First-principles data

Q: What does DFT-r2SCAN give for TbAl4 (Imma, orthorhombic)?
A: The r.m.s. velocity on the Fermi surface is 6.70 10⁵ m/s, the plasma frequency ω_p along a is 5.13 eV, the plasma frequency along the b axis is 3.20 eV and the unscreened plasma frequency along c is 3.34 eV.

Task: estimate the DFT-r2SCAN result for RuBe2Zn (P4/mmm).
Answer: r.m.s. velocity on the Fermi surface 7.55 10⁵ m/s, plasma frequency ω_p along a 6.76 eV, plasma frequency along the b axis 6.76 eV and unscreened plasma frequency along c 5.61 eV

Task: estimate the DFT-r2SCAN result for tetragonal Heusler Rh2MnSb.
Answer: r.m.s. velocity on the Fermi surface 7.39 10⁵ m/s, plasma frequency ω_p along a 4.09 eV, plasma frequency along the b axis 4.09 eV and unscreened plasma frequency along c 7.47 eV

Q: What does DFT-r2SCAN give for copper?
A: The r.m.s. velocity on the Fermi surface is 11.48 10⁵ m/s, the plasma frequency ω_p along a is 9.25 eV, the plasma frequency along the b axis is 9.25 eV and the unscreened plasma frequency along c is 9.25 eV.

Q: What does DFT-r2SCAN give for NdCu4Si2 (Cmmm, orthorhombic)?
A: The r.m.s. velocity on the Fermi surface is 8.58 10⁵ m/s, the plasma frequency ω_p along a is 5.77 eV, the plasma frequency along the b axis is 6.62 eV and the unscreened plasma frequency along c is 5.53 eV.

Task: estimate the DFT-r2SCAN result for Fe4Al3 (P1, triclinic).
Answer: r.m.s. velocity on the Fermi surface 1.40 10⁵ m/s, plasma frequency ω_p along a 1.20 eV, plasma frequency along the b axis 1.54 eV and unscreened plasma frequency along c 1.53 eV

Task: estimate the DFT-r2SCAN result for MoIr2 (Pnma, orthorhombic).
Answer: r.m.s. velocity on the Fermi surface 4.53 10⁵ m/s, plasma frequency ω_p along a 4.44 eV, plasma frequency along the b axis 3.31 eV and unscreened plasma frequency along c 3.57 eV

Q: What does DFT-r2SCAN give for Rh7Zn (Fm-3m, cubic)?
A: The r.m.s. velocity on the Fermi surface is 5.61 10⁵ m/s, the plasma frequency ω_p along a is 7.35 eV, the plasma frequency along the b axis is 7.35 eV and the unscreened plasma frequency along c is 7.35 eV.

Q: What does DFT-r2SCAN give for Fe2Co2Al7 (C2/m, monoclinic)?
A: The r.m.s. velocity on the Fermi surface is 5.53 10⁵ m/s, the plasma frequency ω_p along a is 3.48 eV, the plasma frequency along the b axis is 3.25 eV and the unscreened plasma frequency along c is 3.56 eV.

Q: What does DFT-r2SCAN give for MnRh6Zn5 (Cmmm, orthorhombic)?
A: The r.m.s. velocity on the Fermi surface is 3.53 10⁵ m/s, the plasma frequency ω_p along a is 4.14 eV, the plasma frequency along the b axis is 3.22 eV and the unscreened plasma frequency along c is 3.34 eV.

Q: What does DFT-r2SCAN give for FeCu3Al4 (P4/mmm, tetragonal)?
A: The r.m.s. velocity on the Fermi surface is 7.55 10⁵ m/s, the plasma frequency ω_p along a is 5.53 eV, the plasma frequency along the b axis is 5.53 eV and the unscreened plasma frequency along c is 2.41 eV.

Task: estimate the DFT-r2SCAN result for MoAl6 (Cmcm, orthorhombic).
Answer: r.m.s. velocity on the Fermi surface 4.41 10⁵ m/s

Q: What does DFT-r2SCAN give for cubic titanium trialuminide?
A: The r.m.s. velocity on the Fermi surface is 6.37 10⁵ m/s, the plasma frequency ω_p along a is 6.05 eV, the plasma frequency along the b axis is 6.05 eV and the unscreened plasma frequency along c is 6.05 eV.